Computed values

Within PET-OMat-S (machine-learned potential), Zr2Ti2Ge3 in C2/m (remark: without LO-TO splitting) is found to have a highest phonon wavenumber at q = 0 (without LO–TO splitting) of 302 cm^-1. YSF in P63/mmc was studied in MS2 (remark: doubtful: it includes the strain energy of another functional's geometry), where its E_f equals -3.1 eV/atom. Within r²SCAN+D3(BJ), In₃GaSe₃S in Cm, monoclinic is found to have a m_h* (harmonic average over directions) of 0.276 m_0. SrLa₂Cu₃Ag₃ in P-62m, hexagonal (+1.6% uniaxial strain along [11-20]) was studied in r2SCAN, where its atomic volume equals 23 Å³/atom. Within HSE06, Bi₂InSbTe₆ in Pm, monoclinic (remark: doubtful: it includes the strain energy of another functional's geometry) is found to have an E_f of -0.2 eV/atom. HfTaMoS₆ in R3, rhombohedral was studied in r²SCAN+rVV10, where its density equals 5.781 g/cm^3, its average distance from each atom to its closest neighbor equals 2.467 Å, its a-axis length equals 6.058 Å, its c equals 17.57 Å and its average distance from the Ta site to its 6 nearest neighbors equals 2.456 Å. As₃Cl₁₄Br in I4/m, tetragonal was studied in r2SCAN, where its atomic volume equals 28 Å³/atom. Within r²SCAN+D3(BJ)-ATM, C7H5NO5 in P-1 (-0.75% biaxial strain in the (001) plane) is found to have a m_h* (harmonic average over directions) of 2.786 m_0. Li3AsS3Te in R3m was studied in r²SCAN0, where its calculated energy band gap equals 3.3 eV. Within HSEsol, Cs₂CuMnI₅Cl in Fmm2, orthorhombic (spins up-up-down) is found to have a magnetic moment of 0.1 μB per atom. Within mBEEF, MnIrO₄ in P2/m, monoclinic (-1% biaxial strain in the (100) plane) (remark: doubtful) is found to have a magnetic moment of 0.3 μB per atom. TiSnPt₂S₈ in C2/m, monoclinic (+1.6% uniaxial strain along [001]) was studied in r2SCAN, where its a-axis length equals 11.86 Å, its lattice constant b equals 7.135 Å, its c equals 7.285 Å, its density equals 5.295 g/cm^3, its average distance from each atom to its closest neighbor equals 2.417 Å and its shortest Pt–neighbor distance in the first coordination shell equals 2.390 Å. Fe₂CoAl₂Ga₂ in Fmmm, orthorhombic (-4.5% biaxial strain in the (001) plane) was studied in LAK, where its electronic density of states near the Fermi level (within about 0.2 eV) equals 0.351 states/eV per atom. Within rSCAN, Nb₂Co in P-3m1, trigonal (on the lattice of Nb2Ru) is found to have an electronic density of states near the Fermi level (within about 0.2 eV) of 0.780 states/eV per atom, a spin polarisation near the Fermi level of 23.14 % and a maximum atom-resolved spin moment of 1.649 μ_B. Within HSE06, Hf₆NO in P-3, trigonal (-1% biaxial strain in the (0001) plane) is found to have an electronic density of states near the Fermi level (within about 0.4 eV) of 0.341 states/eV per atom. GeSiO₄ in I4₁md, tetragonal (-1.5% biaxial strain in the (001) plane) was studied in HSE06, where its calculated energy band gap equals 5.5 eV. Within PBEsol, Cd2Sn2AsSb3 in C2 (-2.25% biaxial strain in the (100) plane, other dimensions held) is found to have an E_strained − E_unstrained of 11.35 meV/atom and a mean in-plane stress σ_∥ (positive = tensile) of -2.484 GPa. TaMo₃Se₇Te in P3m1, trigonal was studied in HSE06+D3(BJ), where its calculated energy band gap equals 0.0 eV. half-Heusler YNiSb was studied in GW (G₀W₀@PBE), where its calculated energy band gap equals 0.9 eV. Within r²SCAN+rVV10, Ge₂N₂O in Imm2, orthorhombic (-1% biaxial strain in the (100) plane) is found to have a m_h* (harmonic average over directions) of 1.388 m_0, an E_strained − E_unstrained of 1.908 meV/atom and a mean in-plane stress σ_∥ (positive = tensile) of -1.840 GPa. Within HSE06, Cd₂SnPbP₃As in P1, triclinic is found to have a calculated energy band gap of 0.4 eV. Ni₂CoSn in F-43m, cubic was studied in AM05, where its electronic density of states near the Fermi level (within about 0.2 eV) equals 1.537 states/eV per atom, its ⟨v_F⟩ equals 1.843 10⁵ m/s, its spin polarisation near the Fermi level equals -53.26 % and its maximum atom-resolved spin moment equals 0.774 μ_B. HfCuSiP in P4/nmm, tetragonal was studied in MS2, where its electronic density of states near the Fermi level (within about 0.2 eV) equals 0.157 states/eV per atom. Ag2MnSeO6 in R3 was studied in SevenNet-0+D3(BJ) (machine-learned potential) (remark: without LO-TO splitting), where its highest phonon wavenumber at q = 0 (without LO–TO splitting) equals 642 cm^-1.